Computed values

compound	space group	theory	result
Ba₂In₃Ge₂	C2/m, #12	r²SCAN	interband ε2 (3 eV) 12; interband ε2 (5 eV) 4.7
SrPt3Ge	I4mm	r²SCAN	interband ε2 (0.5 eV) 22; interband ε2 (0.75 eV) 35; interband ε2 (1 eV) 44; interband ε2 (1.25 eV) 47; interband ε2 (1.5 eV) 34; interband ε2 (2 eV) 22
Ca₂IrAu	P4/mmm, #123	r²SCAN	interband ε2 (0.5 eV) 43; interband ε2 (0.75 eV) 33; interband ε2 (1 eV) 29; interband ε2 (1.25 eV) 35; interband ε2 (1.5 eV) 29; interband ε2 (2 eV) 14
Sr₃Ga₂Al₃	P6₃/mmc, #194	r²SCAN	interband ε2 (3 eV) 12; interband ε2 (5 eV) 5.9
Sr₂MgNiIn₆	P3̄m1, #164	r²SCAN	interband ε2 (0.5 eV) 89; interband ε2 (0.75 eV) 51; interband ε2 (1 eV) 33; interband ε2 (1.25 eV) 25; interband ε2 (1.5 eV) 25; interband ε2 (2 eV) 19
Ca₅In₂	Ibam, #72	r²SCAN	interband ε2 (3 eV) 5.5; interband ε2 (5 eV) 3.2
SrCu₂Zn₂	C2/c, #15	r²SCAN	interband ε2 (0.5 eV) 105; interband ε2 (0.75 eV) 62; interband ε2 (1 eV) 42; interband ε2 (1.25 eV) 26; interband ε2 (1.5 eV) 20; interband ε2 (2 eV) 11
Hf₆TaSn	Pm3̄, #200	r²SCAN	interband ε2 (3 eV) 14; interband ε2 (5 eV) 8.0